When galena (PbS) (space group Fm-3m) is calculated with r2SCAN, the relative energy of the zinc-blende form is 249 meV per atom.